CaF2-type nickel disilicide, N-on-Si substitution (NSi) by DFT (PBEsol) (remark: not checked against measurements) => ΔE_f at a hydrostatic volume change ΔV/V_0 = -1.5% -123 meV, ΔE_f at a hydrostatic volume change ΔV/V_0 = +1.5% 118 meV, formation energy shift under -2% in-plane biaxial strain on (001) -103 meV, formation energy shift under +2% in-plane biaxial strain on (001) 69 meV, change in defect formation energy at -1% strain under uniaxial stress along [100] -14 meV, change in defect formation energy at +1% strain under uniaxial stress along [100] 13 meV
additional F atom in a-Ti37Al27C36, average over simulation cells by r2SCAN meta-GGA (remark: not checked against measurements; a cell of the glass isn't fully settled; a learned potential made the glass) => zero-point correction to the activation energy of permeation (from F2 gas) 0.01 eV
the aqueous equilibrium [Co(H2O)6]²⁺ + C6H5O3⁻ ⇌ [Co(C6H5O3)(H2O)4]⁺ + 2 H2O, ligand, in any protonation state: maltolate by r2SCAN-D4/SMD//B3LYP-D4 with no outer waters (remark: the same calculation in ωB97M-V/SMD missed its lab check; the method's mean absolute error on like measurements is 8.8 log units) => log10 K_assoc at T = 25 °C 14.8
SiH3(NiPr2) adsorbed on Si(100)-(2×1) with one OH and one H per dimer, all OH on the same side of the row, undissociated, 0.85 molecules/nm² by rev-vdW-DF2//r2SCAN+rVV10 (remark: not checked against measurements) => E_slab+ads − E_slab − E_ads,free -0.67 eV
isolated Co atom on defective free-standing ML 1T-HfS2 (one V_S, upper S sublayer), adatom arriving from the upper side, at its relaxed position, 47-atom periodic layer by r2SCAN+rVV10 (remark: the spin state depends on the k-mesh) => energy of the highest occupied state referenced to the atom-side vacuum level -4.97 eV, energy of the lowest unoccupied state referenced to the atom-side vacuum level -4.86 eV
β-trisilicon tetranitride, Al-C pair (AlSi–CN), charge +1, spin 1/2, on the N site with 3 Si at a mean 1.73 Å, about C1 symmetry, nucleus: Si with 4 N at 1.67 to 1.96 Å, 2.86 Å from the atom with the most spin by DD-PBE0 on HSE06 geometries (remark: the isotropic part lacks core polarization) => isotropic part of the ²⁹Si hyperfine tensor -29.2 MHz, b(²⁹Si) (A∥ = a + 2b) -3.72 MHz
tetragonal rutile tin(IV) oxide, In-on-Sn substitution (InSn), -1 charge state, 1 × 10²⁰ defects per cm³, at 300 K within the relaxation time approximation, excluding scattering by free carriers by PBEsol (partly with r2SCAN force constants) + T-matrix and Boltzmann transport (remark: the same calculation in r2SCAN missed its lab check on dopants that give free carriers; the defect's scattering is probably a little low) => frequency below which phonons contribute 50% of κ_L 2.9 THz, phonon MFP Λ at κ_cum/κ_L = 50% 65 nm
InGaZnO4 in the amorphous state, In atom (neighbours O at 2.12, 2.14, 2.21 and 2.31 Å; H at 1.80 Å; nearest metal In at 3.14 Å; 1.8 Å from the defect) at an O vacancy holding one H (charge -1; as H on metal; the missing O was bonded to 2 In and 2 Zn; nearest metals In at 2.0 Å, Zn at 2.0 Å, In at 2.5 Å, Zn at 2.8 Å and Ga at 3.6 Å) by r2SCAN meta-GGA (remark: such values missed their lab check, which had only other elements; a learned potential made the glass; it may ionize in a larger cell; metals trap two of the electrons, and in HSE06 such forms are almost never as stable as charge +1) => ¹¹⁵In nuclear quadrupole coupling constant (C_Q) -301 MHz, quadrupolar asymmetry parameter η_Q 0.82